Relaxed structures from a DFT study of the etch step (*CH2)2(*O)SiF + HF(g) + HF(g) → (*CH2)2SiF2 + *OH + HF(g) (HF breaking the Si-O back bond, with a second HF as the proton's relay; CH2 in place of two of the site's O neighbours) on α-cristobalite SiO2(101) with 4.9 single silanols per nm²

They can include metastable forms, forms that only their symmetry keeps from distorting, and reference structures, such as a clean host or a free molecule. Many lattices were held, and may come from another functional. Learned potentials proposed many of the starting structures, and made any amorphous part.

A slab (2 C, 3 F, 21 H, 61 O and 32 Si atoms), relaxed in r2SCAN+rVV10 with the first 40 atoms held:
119
Lattice="12.8567 0 0 -2.0524 12.6918 0 0 0 25" pbc="T T F"
H 7.08 2.814 6
H 3.353 5.987 6
H -0.375 9.16 6
H 8.755 12.333 6
H 1.73 0.184 6.474
H 10.859 3.357 6.474
H 7.132 6.53 6.474
H 3.405 9.703 6.474
O 5.86 1.102 7.332
O 2.133 4.275 7.332
O 11.262 7.448 7.332
O 7.535 10.621 7.332
Si 6.589 2.542 7.355
Si 2.862 5.715 7.355
Si -0.866 8.888 7.355
Si 8.264 12.061 7.355
Si 2.254 0.295 7.843
O 9.267 0.518 7.774
Si 11.383 3.467 7.843
O 5.539 3.691 7.774
Si 7.656 6.64 7.843
O 1.812 6.864 7.774
Si 3.929 9.813 7.843
O 10.941 10.037 7.774
O 0 2.816 7.898
O 9.129 5.989 7.898
O 5.402 9.162 7.898
O 1.675 12.335 7.898
Si 5.232 0.017 8.345
O 2.383 1.84 8.29
Si 1.505 3.19 8.345
O 11.512 5.013 8.29
Si 10.634 6.363 8.345
O 7.785 8.186 8.29
Si 6.907 9.536 8.345
O 4.058 11.358 8.29
O 7.806 2.577 8.414
O 4.078 5.75 8.414
O 0.351 8.923 8.414
O 9.481 12.096 8.414
Si 10.777 11.239 8.848
Si 9.1 1.712 8.863
O 10.406 2.669 8.867
Si 5.379 4.89 8.85
O 6.679 5.85 8.868
Si 1.652 8.068 8.856
O 2.959 9.018 8.867
O -0.774 12.189 8.866
O 5.251 0.635 9.837
O 1.561 3.91 9.787
O 10.66 7.009 9.822
O 6.921 10.163 9.829
O 5.201 4.293 10.344
O 10.539 10.664 10.339
O 8.879 1.135 10.364
O 1.468 7.526 10.37
O 0.29 2.156 11.178
Si 0.923 3.64 11.236
O 9.162 5.37 11.218
O 1.701 11.687 11.245
Si 4.527 0.428 11.271
Si 9.979 6.768 11.258
O 5.525 8.468 11.281
Si 6.261 9.916 11.272
O 3.448 1.645 11.475
O -0.17 4.777 11.582
O 8.982 7.991 11.598
O 5.219 11.095 11.612
O 11.036 0.791 11.848
Si 9.517 1.344 11.854
Si 5.678 4.465 11.881
Si 1.917 7.72 11.916
Si 11.076 10.845 11.854
O -0.337 10.15 12.011
O 7.162 3.873 12.131
O 9.592 2.94 12.168
O 3.395 7.102 12.158
O -1.566 12.404 12.235
Si 12.547 1.118 12.268
Si 8.715 4.281 12.34
O 5.762 6.03 12.272
O 2.076 3.733 12.369
O 11.131 6.758 12.393
Si 4.953 7.415 12.365
O 2.033 9.273 12.355
O 7.428 9.969 12.392
Si 1.165 10.645 12.367
H 6.212 1.591 12.481
C 5.748 0.607 12.627
Si 3.307 2.726 12.679
Si -0.4 5.897 12.737
Si 8.751 9.109 12.747
O 4.647 3.636 12.816
O 0.867 6.897 12.833
O 10.016 10.113 12.841
Si 5.082 12.131 12.868
C 8.665 0.402 13.197
H 5.226 0.658 13.589
H 7.375 12.425 13.613
O -0.203 1.799 13.748
O 8.943 4.923 13.821
O 1.278 11.445 13.772
O 5.172 8.043 13.874
H 8.408 1.111 13.995
H 3.1 1 14.108
H 0.685 1.777 14.137
O 2.91 1.949 14.06
H 9.858 4.91 14.138
O -0.76 5.167 14.148
F 4.769 11.216 14.146
H 6.079 8.237 14.161
O 8.369 8.396 14.162
H -0.355 4.309 14.323
H 8.79 7.557 14.379
H 1.454 10.939 14.594
H 4.071 8.149 14.881
F 3.314 8.122 15.499
H 2.44 9.331 15.759
F 1.837 10.055 15.933

A slab (2 C, 3 F, 21 H, 61 O and 32 Si atoms), relaxed in r2SCAN+rVV10 with the first 40 atoms held:
119
Lattice="12.8567 0 0 -2.0524 12.6918 0 0 0 25" pbc="T T F"
H 7.08 2.814 6
H 3.353 5.987 6
H -0.375 9.16 6
H 8.755 12.333 6
H 1.73 0.184 6.474
H 10.859 3.357 6.474
H 7.132 6.53 6.474
H 3.405 9.703 6.474
O 5.86 1.102 7.332
O 2.133 4.275 7.332
O 11.262 7.448 7.332
O 7.535 10.621 7.332
Si 6.589 2.542 7.355
Si 2.862 5.715 7.355
Si -0.866 8.888 7.355
Si 8.264 12.061 7.355
Si 2.254 0.295 7.843
O 9.267 0.518 7.774
Si 11.383 3.467 7.843
O 5.539 3.691 7.774
Si 7.656 6.64 7.843
O 1.812 6.864 7.774
Si 3.929 9.813 7.843
O 10.941 10.037 7.774
O 0 2.816 7.898
O 9.129 5.989 7.898
O 5.402 9.162 7.898
O 1.675 12.335 7.898
Si 5.232 0.017 8.345
O 2.383 1.84 8.29
Si 1.505 3.19 8.345
O 11.512 5.013 8.29
Si 10.634 6.363 8.345
O 7.785 8.186 8.29
Si 6.907 9.536 8.345
O 4.058 11.358 8.29
O 7.806 2.577 8.414
O 4.078 5.75 8.414
O 0.351 8.923 8.414
O 9.481 12.096 8.414
Si 10.778 11.239 8.844
Si 9.107 1.713 8.869
O 10.408 2.674 8.866
Si 5.38 4.892 8.858
O 6.683 5.847 8.864
Si 1.649 8.063 8.854
O 2.953 9.027 8.874
O -0.772 12.191 8.87
O 5.088 0.633 9.821
O 1.598 3.922 9.78
O 10.711 7.048 9.801
O 6.913 10.168 9.83
O 1.47 7.476 10.35
O 10.55 10.658 10.331
O 8.952 1.146 10.39
O 5.235 4.315 10.368
O 0.52 2.097 11.212
O 9.315 5.358 11.182
O 5.748 8.273 11.234
Si 1.06 3.614 11.259
Si 10.095 6.771 11.258
Si 6.342 9.778 11.289
Si 4.693 0.455 11.385
H 6.944 0.207 11.496
O 9.075 7.951 11.648
O 2.075 11.647 11.648
O 11.2 0.806 11.733
O -0.086 4.681 11.654
H 4.256 10.462 11.726
Si 9.69 1.368 11.838
O 3.547 1.527 11.804
H 6.518 1.844 11.793
O -0.185 10.13 11.791
Si -1.657 10.799 11.805
O 5.164 10.787 11.767
Si 5.805 4.448 11.885
Si 2.034 7.617 11.864
O 7.31 3.867 12.012
O 3.522 7.001 11.976
C 6.305 0.825 12.138
O 9.754 2.959 12.159
O -1.436 12.343 12.23
Si -0.16 1.064 12.252
O 2.252 3.766 12.341
Si 8.846 4.284 12.302
O 2.166 9.169 12.304
O 7.561 9.972 12.34
O 5.882 5.966 12.392
O 11.283 6.757 12.355
Si 5.049 7.342 12.373
Si 1.248 10.501 12.455
Si 3.437 2.782 12.83
Si -0.29 5.86 12.752
O 1.023 6.8 12.829
Si 8.868 9.11 12.759
O 10.183 10.057 12.828
O 4.842 3.579 12.851
H 7.077 12.094 13.129
C 8.973 0.476 13.296
Si 7.213 0.719 13.691
O -0.132 1.717 13.747
O 9.021 4.938 13.782
O 5.087 8.075 13.815
O 0.955 10.892 13.985
H 9.626 0.761 14.132
H 9.921 4.912 14.139
H 0.726 1.688 14.196
O -0.693 5.203 14.189
H 5.95 8.222 14.22
O 8.496 8.463 14.203
O 2.971 2.284 14.303
H -0.262 4.375 14.427
H 8.89 7.614 14.428
H 1.481 11.514 14.5
F 6.981 1.991 14.619
F 4.619 12.215 14.662
H 3.537 1.676 14.798
H 3.234 12.557 15.322
F 4.377 0.097 15.474

A slab (2 C, 3 F, 21 H, 61 O and 32 Si atoms), relaxed in r2SCAN+rVV10 with the first 40 atoms held:
119
Lattice="12.8567 0 0 -2.0524 12.6918 0 0 0 25" pbc="T T F"
H 7.08 2.814 6
H 3.353 5.987 6
H -0.375 9.16 6
H 8.755 12.333 6
H 1.73 0.184 6.474
H 10.859 3.357 6.474
H 7.132 6.53 6.474
H 3.405 9.703 6.474
O 5.86 1.102 7.332
O 2.133 4.275 7.332
O 11.262 7.448 7.332
O 7.535 10.621 7.332
Si 6.589 2.542 7.355
Si 2.862 5.715 7.355
Si -0.866 8.888 7.355
Si 8.264 12.061 7.355
Si 2.254 0.295 7.843
O 9.267 0.518 7.774
Si 11.383 3.467 7.843
O 5.539 3.691 7.774
Si 7.656 6.64 7.843
O 1.812 6.864 7.774
Si 3.929 9.813 7.843
O 10.941 10.037 7.774
O 0 2.816 7.898
O 9.129 5.989 7.898
O 5.402 9.162 7.898
O 1.675 12.335 7.898
Si 5.232 0.017 8.345
O 2.383 1.84 8.29
Si 1.505 3.19 8.345
O 11.512 5.013 8.29
Si 10.634 6.363 8.345
O 7.785 8.186 8.29
Si 6.907 9.536 8.345
O 4.058 11.358 8.29
O 7.806 2.577 8.414
O 4.078 5.75 8.414
O 0.351 8.923 8.414
O 9.481 12.096 8.414
Si 5.38 4.896 8.849
Si 1.648 8.061 8.848
Si 9.098 1.712 8.861
O 10.405 2.665 8.873
O 6.68 5.853 8.863
O 2.952 9.019 8.865
Si 10.781 11.239 8.852
O -0.773 12.193 8.863
O 1.551 3.947 9.765
O 10.644 7.028 9.815
O 6.975 10.14 9.828
O 5.261 0.598 9.871
O 1.443 7.444 10.324
O 10.582 10.671 10.349
O 8.836 1.099 10.354
O 5.218 4.33 10.354
H 5.469 12.034 10.688
O 0.272 2.21 11.146
Si 0.889 3.7 11.204
O 9.123 5.441 11.234
Si 4.555 0.506 11.344
Si 9.947 6.835 11.252
Si 6.228 10.037 11.252
O 5.271 11.351 11.345
O 5.355 8.681 11.368
O 1.654 11.811 11.394
O 3.532 1.79 11.515
O -0.218 4.831 11.536
O 8.964 8.075 11.573
O 11.016 0.867 11.799
Si 9.48 1.374 11.844
Si 5.681 4.616 11.88
Si 1.896 7.699 11.857
Si 11.078 10.899 11.876
O 9.52 2.976 12.099
O 3.362 7.068 12.126
O 2.044 9.274 12.143
O -0.339 10.225 12.12
Si 12.522 1.18 12.238
O 7.131 3.983 12.196
O 5.796 6.201 12.178
O -1.593 12.469 12.22
O 2.034 3.82 12.333
Si 8.699 4.34 12.353
O 11.1 6.82 12.388
Si 4.881 7.515 12.387
O 7.374 10.04 12.392
Si 1.204 10.631 12.417
Si 3.316 2.903 12.685
Si -0.436 5.941 12.706
Si 8.71 9.185 12.731
C 5.63 0.717 12.826
O 4.614 3.864 12.839
O 0.834 6.935 12.81
O 9.971 10.196 12.832
H 5.923 1.778 12.855
C 8.762 0.428 13.249
H 7.289 12.188 13.246
H 4.862 0.611 13.61
O -0.233 1.879 13.711
Si 4.991 12.615 13.677
O 8.999 4.933 13.836
O 4.998 8.052 13.932
F 4.867 11.035 13.894
O 1.467 11.131 13.931
H 9.128 0.986 14.126
H 0.632 1.804 14.141
O 2.883 2.237 14.11
H 9.93 4.943 14.11
O -0.792 5.185 14.107
O 8.35 8.468 14.145
H 5.868 8.355 14.232
H -0.392 4.319 14.254
H 8.806 7.653 14.38
H 1.968 10.501 14.481
H 3.532 1.82 14.681
H 3.732 8.787 14.684
F 2.935 9.1 15.108
F 6.848 0.46 15.18

A slab (2 C, 3 F, 21 H, 61 O and 32 Si atoms), relaxed in r2SCAN+rVV10 with the first 40 atoms held:
119
Lattice="12.8567 0 0 -2.0524 12.6918 0 0 0 25" pbc="T T F"
H 7.08 2.814 6
H 3.353 5.987 6
H -0.375 9.16 6
H 8.755 12.333 6
H 1.73 0.184 6.474
H 10.859 3.357 6.474
H 7.132 6.53 6.474
H 3.405 9.703 6.474
O 5.86 1.102 7.332
O 2.133 4.275 7.332
O 11.262 7.448 7.332
O 7.535 10.621 7.332
Si 6.589 2.542 7.355
Si 2.862 5.715 7.355
Si -0.866 8.888 7.355
Si 8.264 12.061 7.355
Si 2.254 0.295 7.843
O 9.267 0.518 7.774
Si 11.383 3.467 7.843
O 5.539 3.691 7.774
Si 7.656 6.64 7.843
O 1.812 6.864 7.774
Si 3.929 9.813 7.843
O 10.941 10.037 7.774
O 0 2.816 7.898
O 9.129 5.989 7.898
O 5.402 9.162 7.898
O 1.675 12.335 7.898
Si 5.232 0.017 8.345
O 2.383 1.84 8.29
Si 1.505 3.19 8.345
O 11.512 5.013 8.29
Si 10.634 6.363 8.345
O 7.785 8.186 8.29
Si 6.907 9.536 8.345
O 4.058 11.358 8.29
O 7.806 2.577 8.414
O 4.078 5.75 8.414
O 0.351 8.923 8.414
O 9.481 12.096 8.414
Si 5.379 4.897 8.848
Si 1.644 8.062 8.849
Si 10.781 11.238 8.848
Si 9.098 1.713 8.861
O 10.407 2.663 8.873
O 6.68 5.852 8.863
O 2.952 9.017 8.866
O -0.772 12.193 8.864
O 1.577 3.94 9.767
O 10.671 7.031 9.81
O 6.965 10.11 9.847
O 5.267 0.593 9.872
O 5.217 4.316 10.345
O 1.392 7.474 10.328
O 10.578 10.67 10.341
O 8.838 1.113 10.36
H 5.529 11.985 10.758
O 0.349 2.167 11.144
Si 0.941 3.665 11.212
O 9.194 5.395 11.204
Si 9.997 6.802 11.251
Si 6.29 9.985 11.31
Si 4.602 0.477 11.36
O 5.363 11.327 11.449
O 1.77 11.744 11.426
O 5.385 8.665 11.467
O 3.528 1.716 11.557
O -0.189 4.767 11.552
O 9.001 8.025 11.586
O 11.061 0.85 11.715
Si 9.531 1.362 11.831
Si 1.925 7.641 11.846
Si 5.712 4.606 11.861
Si -1.743 10.867 11.856
O 3.391 6.985 11.956
O -0.292 10.189 12.031
O 9.565 2.955 12.14
O 7.169 3.956 12.132
Si 12.557 1.14 12.208
O 5.836 6.179 12.176
O 2.07 9.201 12.248
O -1.553 12.433 12.23
O 2.088 3.791 12.337
Si 8.729 4.322 12.33
O 11.159 6.779 12.377
Si 4.865 7.459 12.426
O 7.456 9.974 12.433
Si 1.236 10.576 12.41
H 6.12 1.807 12.622
Si 3.371 2.87 12.692
Si -0.396 5.883 12.717
C 5.735 0.787 12.776
O 4.662 3.839 12.828
O 0.891 6.859 12.822
Si 8.8 9.118 12.773
O 10.039 10.163 12.832
C 8.854 0.398 13.246
H 7.337 12.133 13.2
H 5.005 0.899 13.594
Si 7.112 0.005 13.672
O -0.262 1.838 13.689
O 8.97 4.961 13.808
O 1.399 11.153 13.919
O 4.771 7.854 13.975
F 4.849 11.121 13.996
H 9.268 0.924 14.119
O 3.072 2.149 14.126
H 9.889 4.996 14.116
O -0.747 5.121 14.115
H 0.528 1.642 14.209
H -0.455 4.203 14.187
H 8.615 7.429 14.238
O 8.648 8.391 14.204
H 5.454 8.302 14.498
H 1.523 10.517 14.628
H 3.391 2.591 14.917
H 5.62 10.224 15.135
F 6.938 0.59 15.161
F 6.076 9.552 15.605

A slab (2 C, 3 F, 21 H, 61 O and 32 Si atoms), relaxed in r2SCAN+rVV10 with the first 40 atoms held:
119
Lattice="12.8567 0 0 -2.0524 12.6918 0 0 0 25" pbc="T T F"
H 7.08 2.814 6
H 3.353 5.987 6
H -0.375 9.16 6
H 8.755 12.333 6
H 1.73 0.184 6.474
H 10.859 3.357 6.474
H 7.132 6.53 6.474
H 3.405 9.703 6.474
O 5.86 1.102 7.332
O 2.133 4.275 7.332
O 11.262 7.448 7.332
O 7.535 10.621 7.332
Si 6.589 2.542 7.355
Si 2.862 5.715 7.355
Si -0.866 8.888 7.355
Si 8.264 12.061 7.355
Si 2.254 0.295 7.843
O 9.267 0.518 7.774
Si 11.383 3.467 7.843
O 5.539 3.691 7.774
Si 7.656 6.64 7.843
O 1.812 6.864 7.774
Si 3.929 9.813 7.843
O 10.941 10.037 7.774
O 0 2.816 7.898
O 9.129 5.989 7.898
O 5.402 9.162 7.898
O 1.675 12.335 7.898
Si 5.232 0.017 8.345
O 2.383 1.84 8.29
Si 1.505 3.19 8.345
O 11.512 5.013 8.29
Si 10.634 6.363 8.345
O 7.785 8.186 8.29
Si 6.907 9.536 8.345
O 4.058 11.358 8.29
O 7.806 2.577 8.414
O 4.078 5.75 8.414
O 0.351 8.923 8.414
O 9.481 12.096 8.414
Si 1.649 8.06 8.843
Si 9.103 1.713 8.866
O 10.407 2.67 8.866
Si 5.379 4.894 8.852
O 6.679 5.852 8.865
O 2.951 9.02 8.869
Si 10.781 11.24 8.852
O -0.771 12.192 8.866
O 1.556 3.948 9.763
O 10.672 7.027 9.814
O 6.926 10.167 9.828
O 5.188 0.61 9.854
O 1.441 7.418 10.31
O 8.903 1.147 10.376
O 5.215 4.324 10.359
O 10.596 10.671 10.354
O 0.373 2.176 11.186
Si 0.939 3.688 11.218
O 9.186 5.394 11.214
Si 4.54 0.517 11.342
Si 9.994 6.796 11.252
O 5.476 8.524 11.28
Si 6.26 9.945 11.274
O 1.684 11.796 11.49
O 3.486 1.747 11.564
O -0.199 4.785 11.561
O 8.999 8.021 11.585
O 5.249 11.155 11.604
O 11.092 0.853 11.837
Si 1.931 7.642 11.831
Si 9.562 1.371 11.858
Si 5.712 4.537 11.888
Si -1.756 10.871 11.88
O 7.186 3.921 12.131
O 3.404 7.022 12.072
O 2.086 9.224 12.115
O -0.316 10.175 12.113
O 9.606 2.966 12.177
Si 12.602 1.158 12.279
H 6.35 1.673 12.348
O 2.106 3.876 12.315
Si 8.74 4.314 12.344
O 5.826 6.107 12.263
Si 4.93 7.44 12.347
O -1.537 12.428 12.255
O 11.146 6.792 12.389
O 7.422 9.964 12.401
Si 1.225 10.554 12.407
C 5.848 0.73 12.601
Si 3.315 2.88 12.726
Si -0.4 5.904 12.723
Si 8.761 9.123 12.75
O 0.881 6.894 12.807
O 10.01 10.15 12.84
O 4.677 3.755 12.853
Si 5.127 12.196 12.858
C 8.741 0.405 13.204
H 5.392 0.887 13.588
H 7.444 12.397 13.579
O -0.14 1.855 13.748
O 8.972 4.968 13.818
O 5.012 8.081 13.861
H 8.52 1.098 14.027
O 1.507 10.902 13.987
H 0.766 1.892 14.105
O 2.81 2.253 14.127
H 9.886 4.946 14.142
O -0.751 5.17 14.134
F 4.75 11.284 14.123
H 5.886 8.316 14.205
O 8.425 8.4 14.165
H -0.372 4.296 14.285
H 8.806 7.531 14.338
H 2.038 10.203 14.439
H 3.299 1.552 14.608
H 3.764 8.688 14.628
H 1.73 12.129 14.78
F 2.948 8.962 15.061
F 3.979 0.244 15.304

A slab (2 C, 3 F, 21 H, 61 O and 32 Si atoms), relaxed in r2SCAN+rVV10 with the first 40 atoms held:
119
Lattice="12.8567 0 0 -2.0524 12.6918 0 0 0 25" pbc="T T F"
H 7.08 2.814 6
H 3.353 5.987 6
H -0.375 9.16 6
H 8.755 12.333 6
H 1.73 0.184 6.474
H 10.859 3.357 6.474
H 7.132 6.53 6.474
H 3.405 9.703 6.474
O 5.86 1.102 7.332
O 2.133 4.275 7.332
O 11.262 7.448 7.332
O 7.535 10.621 7.332
Si 6.589 2.542 7.355
Si 2.862 5.715 7.355
Si -0.866 8.888 7.355
Si 8.264 12.061 7.355
Si 2.254 0.295 7.843
O 9.267 0.518 7.774
Si 11.383 3.467 7.843
O 5.539 3.691 7.774
Si 7.656 6.64 7.843
O 1.812 6.864 7.774
Si 3.929 9.813 7.843
O 10.941 10.037 7.774
O 0 2.816 7.898
O 9.129 5.989 7.898
O 5.402 9.162 7.898
O 1.675 12.335 7.898
Si 5.232 0.017 8.345
O 2.383 1.84 8.29
Si 1.505 3.19 8.345
O 11.512 5.013 8.29
Si 10.634 6.363 8.345
O 7.785 8.186 8.29
Si 6.907 9.536 8.345
O 4.058 11.358 8.29
O 7.806 2.577 8.414
O 4.078 5.75 8.414
O 0.351 8.923 8.414
O 9.481 12.096 8.414
Si 5.378 4.89 8.85
Si 10.776 11.239 8.849
Si 9.099 1.712 8.864
O 10.407 2.668 8.867
O 6.678 5.85 8.867
Si 1.653 8.068 8.858
O 2.959 9.018 8.867
O -0.773 12.189 8.866
O 5.253 0.635 9.836
O 1.565 3.91 9.787
O 10.665 7.01 9.821
O 6.919 10.161 9.83
O 5.196 4.29 10.342
O 10.535 10.67 10.342
O 8.876 1.141 10.367
O 1.474 7.532 10.377
O 0.299 2.146 11.172
Si 0.927 3.633 11.234
O 9.166 5.361 11.207
O 1.704 11.678 11.234
Si 4.527 0.423 11.269
Si 9.981 6.761 11.254
O 5.519 8.463 11.278
Si 6.258 9.91 11.272
O 3.443 1.636 11.471
O -0.171 4.768 11.577
O 8.98 7.981 11.591
O 5.216 11.089 11.612
O 11.034 0.801 11.843
Si 9.512 1.345 11.858
Si 5.672 4.461 11.879
Si 1.913 7.724 11.927
Si 11.067 10.845 11.86
O -0.342 10.157 12.01
O 7.159 3.875 12.125
O 9.584 2.938 12.189
O 3.392 7.113 12.181
Si 12.544 1.122 12.268
Si 8.71 4.284 12.338
O 5.752 6.025 12.272
O -1.581 12.401 12.255
H 6.229 1.586 12.44
O 2.078 3.728 12.367
O 11.131 6.75 12.391
Si 4.953 7.415 12.372
O 2.021 9.276 12.375
O 7.426 9.959 12.391
Si 1.16 10.651 12.368
C 5.755 0.612 12.618
Si 3.306 2.716 12.677
Si -0.401 5.884 12.735
Si 8.747 9.095 12.743
O 4.645 3.626 12.814
O 0.862 6.89 12.833
O 10.011 10.1 12.842
Si 5.079 12.127 12.866
C 8.669 0.388 13.197
H 5.247 0.694 13.585
H 7.379 12.404 13.601
O -0.208 1.825 13.739
O 8.93 4.951 13.81
O 1.258 11.474 13.76
O 5.207 8.044 13.875
H 8.42 1.091 14.004
H 3.082 0.979 14.087
H 0.676 1.792 14.138
O 2.909 1.933 14.054
H 9.841 4.93 14.139
O -0.755 5.139 14.14
H 6.126 8.214 14.142
F 4.754 11.215 14.143
O 8.362 8.368 14.152
H -0.41 4.246 14.263
H 8.762 7.512 14.343
H 1.548 11.026 14.586
H 4.159 8.258 14.92
F 3.45 8.316 15.59
H 2.688 9.599 15.808
F 2.138 10.37 15.958

A slab (2 C, 3 F, 21 H, 61 O and 32 Si atoms), relaxed in r2SCAN+rVV10 with the first 40 atoms held:
119
Lattice="12.8567 0 0 -2.0524 12.6918 0 0 0 25" pbc="T T F"
H 7.08 2.814 6
H 3.353 5.987 6
H -0.375 9.16 6
H 8.755 12.333 6
H 1.73 0.184 6.474
H 10.859 3.357 6.474
H 7.132 6.53 6.474
H 3.405 9.703 6.474
O 5.86 1.102 7.332
O 2.133 4.275 7.332
O 11.262 7.448 7.332
O 7.535 10.621 7.332
Si 6.589 2.542 7.355
Si 2.862 5.715 7.355
Si -0.866 8.888 7.355
Si 8.264 12.061 7.355
Si 2.254 0.295 7.843
O 9.267 0.518 7.774
Si 11.383 3.467 7.843
O 5.539 3.691 7.774
Si 7.656 6.64 7.843
O 1.812 6.864 7.774
Si 3.929 9.813 7.843
O 10.941 10.037 7.774
O 0 2.816 7.898
O 9.129 5.989 7.898
O 5.402 9.162 7.898
O 1.675 12.335 7.898
Si 5.232 0.017 8.345
O 2.383 1.84 8.29
Si 1.505 3.19 8.345
O 11.512 5.013 8.29
Si 10.634 6.363 8.345
O 7.785 8.186 8.29
Si 6.907 9.536 8.345
O 4.058 11.358 8.29
O 7.806 2.577 8.414
O 4.078 5.75 8.414
O 0.351 8.923 8.414
O 9.481 12.096 8.414
Si 10.778 11.239 8.846
Si 9.1 1.713 8.865
O 10.408 2.667 8.867
Si 5.378 4.894 8.856
O 6.68 5.85 8.867
Si 1.646 8.066 8.85
O 2.959 9.011 8.87
O -0.772 12.19 8.865
O 5.26 0.614 9.848
O 1.575 3.912 9.785
O 10.661 7.012 9.819
O 6.959 10.126 9.844
O 1.393 7.509 10.345
O 10.546 10.666 10.334
O 8.882 1.143 10.371
O 5.196 4.341 10.369
O 0.328 2.121 11.144
Si 0.941 3.613 11.228
O 9.179 5.346 11.2
Si 4.556 0.386 11.29
Si 9.989 6.75 11.256
O 5.517 8.447 11.301
Si 6.309 9.867 11.288
O 1.74 11.64 11.268
O 3.474 1.596 11.506
O -0.174 4.723 11.584
O 8.988 7.962 11.616
O 5.274 11.066 11.599
O 11.052 0.808 11.834
Si 11.086 10.84 11.848
Si 9.527 1.344 11.859
Si 5.664 4.486 11.914
Si 1.887 7.657 11.876
O 3.364 7.006 11.995
O -0.331 10.129 11.993
O 7.155 3.903 12.135
O 9.57 2.932 12.211
O -1.549 12.396 12.239
Si 12.568 1.112 12.25
Si 8.711 4.291 12.345
O 2.035 9.203 12.34
O 2.092 3.699 12.361
O 5.713 6.034 12.393
O 11.147 6.724 12.381
Si 4.876 7.408 12.356
O 7.433 9.877 12.449
Si 1.178 10.585 12.364
H 6.211 1.541 12.574
C 5.77 0.538 12.662
Si 3.319 2.696 12.691
Si -0.404 5.844 12.739
O 4.656 3.605 12.827
O 0.871 6.835 12.826
Si 8.802 9.062 12.796
O 10.014 10.134 12.827
Si 5.132 12.086 12.86
C 8.702 0.366 13.2
H 5.228 0.527 13.615
H 7.424 12.387 13.59
O -0.182 1.823 13.717
O 8.923 4.973 13.809
O 1.307 11.347 13.792
O 4.898 8.089 13.863
H 8.453 1.061 14.013
H 5.165 9.014 13.968
H 3.105 0.991 14.144
H 0.7 1.796 14.118
O 2.911 1.937 14.079
H 9.835 4.987 14.14
O -0.767 5.104 14.143
F 4.861 11.092 14.11
O 8.667 8.367 14.245
H -0.435 4.206 14.264
H 8.592 7.407 14.289
H 1.299 10.764 14.579
H 3.725 7.829 14.771
F 2.928 7.644 15.306
H 1.934 8.781 15.546
F 1.313 9.494 15.697

A slab (2 C, 3 F, 21 H, 61 O and 32 Si atoms), relaxed in r2SCAN+rVV10 with the first 40 atoms held:
119
Lattice="12.8567 0 0 -2.0524 12.6918 0 0 0 25" pbc="T T F"
H 7.08 2.814 6
H 3.353 5.987 6
H -0.375 9.16 6
H 8.755 12.333 6
H 1.73 0.184 6.474
H 10.859 3.357 6.474
H 7.132 6.53 6.474
H 3.405 9.703 6.474
O 5.86 1.102 7.332
O 2.133 4.275 7.332
O 11.262 7.448 7.332
O 7.535 10.621 7.332
Si 6.589 2.542 7.355
Si 2.862 5.715 7.355
Si -0.866 8.888 7.355
Si 8.264 12.061 7.355
Si 2.254 0.295 7.843
O 9.267 0.518 7.774
Si 11.383 3.467 7.843
O 5.539 3.691 7.774
Si 7.656 6.64 7.843
O 1.812 6.864 7.774
Si 3.929 9.813 7.843
O 10.941 10.037 7.774
O 0 2.816 7.898
O 9.129 5.989 7.898
O 5.402 9.162 7.898
O 1.675 12.335 7.898
Si 5.232 0.017 8.345
O 2.383 1.84 8.29
Si 1.505 3.19 8.345
O 11.512 5.013 8.29
Si 10.634 6.363 8.345
O 7.785 8.186 8.29
Si 6.907 9.536 8.345
O 4.058 11.358 8.29
O 7.806 2.577 8.414
O 4.078 5.75 8.414
O 0.351 8.923 8.414
O 9.481 12.096 8.414
Si 1.646 8.065 8.844
Si 9.101 1.713 8.863
O 10.408 2.668 8.867
Si 5.379 4.893 8.854
O 6.68 5.851 8.866
O 2.956 9.013 8.871
Si 10.781 11.239 8.85
O -0.773 12.193 8.866
O 5.242 0.626 9.841
O 1.577 3.919 9.782
O 10.671 7.013 9.819
O 6.92 10.139 9.842
O 1.394 7.476 10.326
O 10.583 10.668 10.348
O 8.886 1.138 10.367
O 5.209 4.328 10.363
O 0.344 2.134 11.156
Si 0.945 3.629 11.227
O 9.181 5.371 11.215
Si 4.551 0.425 11.293
Si 9.999 6.769 11.259
O 5.538 8.455 11.333
Si 6.293 9.892 11.304
O 1.739 11.678 11.309
O 3.461 1.629 11.516
O -0.176 4.738 11.577
O 9.013 7.994 11.605
O 5.255 11.08 11.645
O 11.071 0.805 11.813
Si 9.548 1.349 11.846
Si 1.915 7.637 11.844
Si 5.694 4.488 11.901
Si -1.739 10.847 11.866
O 3.389 6.987 11.97
O 7.178 3.888 12.128
O -0.293 10.158 12.051
O 9.608 2.943 12.169
Si 12.578 1.119 12.252
Si 8.733 4.287 12.339
O 2.084 9.19 12.265
O -1.532 12.407 12.256
H 6.272 1.612 12.416
O 2.095 3.74 12.361
O 5.769 6.04 12.352
O 11.158 6.744 12.388
Si 4.893 7.391 12.364
O 7.465 9.947 12.416
Si 1.237 10.568 12.38
C 5.806 0.637 12.609
Si 3.325 2.741 12.692
Si -0.39 5.86 12.732
O 4.669 3.637 12.825
O 0.893 6.844 12.819
Si 8.798 9.098 12.776
O 10.05 10.123 12.841
Si 5.129 12.15 12.868
C 8.722 0.397 13.196
H 5.313 0.73 13.585
H 7.428 12.405 13.594
O -0.192 1.833 13.721
O 8.959 4.931 13.818
O 4.816 8.034 13.871
O 1.446 11.21 13.861
H 8.482 1.1 14.005
H 0.686 1.803 14.13
O 2.907 2.012 14.095
H 9.872 4.915 14.143
O -0.74 5.122 14.142
H 3.186 1.099 14.236
O 8.512 8.386 14.2
F 4.78 11.283 14.171
H -0.41 4.222 14.256
H 8.843 7.494 14.35
H 5.602 8.29 14.383
H 1.943 10.654 14.482
H 3.668 8.789 14.597
F 3.127 9.302 15.222
H 4.776 9.632 16.002
F 5.661 9.344 16.098
